Calculated properties

* Ag4Pt (R-3m): MACE-MPA-0 (machine-learned potential) enthalpy of formation -0.01 eV/atom
* potassium sodium manganese chloride KNaMnCl<sub>6</sub> (P312): GGA-PBEsol enthalpy of formation -1.37 eV/atom
* barium lanthanum cobalt oxide Ba<sub>2</sub>LaCoO<sub>6</sub> (Fm-3m), +2% isotropic strain within the (001) plane: GAM (remark: doubtful: this method may have relaxed the cell to another structure than the given one) net magnetic moment μ 0.20 μ_B/atom
* Ga<sub>2</sub>Al<sub>4</sub>P<sub>3</sub>Sb<sub>3</sub> (P-4m2), -3.6% isotropic strain within the (001) plane: r²SCAN computed direct band gap 0.806 eV
* tantalum selenide Ta<sub>2</sub>Se (P4/nmm): DFT-LDA mean density of states in a window of roughly ±0.2 eV centred on E<sub>F</sub> 0.652 states/eV per atom
* Pt-Ni-Cu compound Pt<sub>2</sub>NiCu<sub>9</sub> (Cmmm): MS-PBEl computed E<sub>gap</sub> 0.00 eV
* Ta-Fe-Ga compound TaFe<sub>6</sub>Ga (P4/mmm), uniaxial [001] strain of +3%: GGA-PBEsol avg. transverse strain ε<sub>T</sub> -1.083 %
* Ba3CaSn2O9 (P-3m1), -3% biaxial strain in the (10-10) plane, other dimensions held: GGA-PBEsol mean density of states in a window of roughly ±0.4 eV centred on E<sub>F</sub> 0.807 states/eV per atom, strain energy 25.45 meV per atom, ⟨σ<sub>∥</sub>⟩ (tension positive) -9.259 GPa
* Ca2AsH (P4/nmm): r²SCAN hole effective mass (harmonic mean over directions) 0.579 m_e, Hill-averaged shear modulus G<sub>H</sub> 38.07 GPa, aggregate Young's modulus Y (VRH) 91.71 GPa, c<sub>11</sub> 92.24 GPa, c<sub>12</sub> 34.13 GPa
* yttrium zirconium iron germanide YZrFeGe<sub>2</sub> (C2/m): rev-vdW-DF2 mean density of states in a window of roughly ±0.2 eV centred on E<sub>F</sub> 0.705 states/eV per atom
* ruthenium cobalt nickel silicide RuCoNi<sub>2</sub>Si<sub>8</sub> (R-3m), uniaxial [1-100] strain of -2%: GGA-PBEsol lattice parameter along the a axis 3.762 angstrom, c-axis length 38.12 angstrom, density ρ 5.279 g cm⁻³, average nearest-neighbour interatomic distance 2.312 angstrom, shortest bond length from Ni to its first coordination sphere 2.313 angstrom, longest center-to-vertex distance in the Ni coordination polyhedron 2.348 angstrom
* Pb4GeSe2Te3 (I4mm): PET-OMat-S (machine-learned potential) (remark: without LO-TO splitting) highest Γ-point phonon frequency 147 cm-1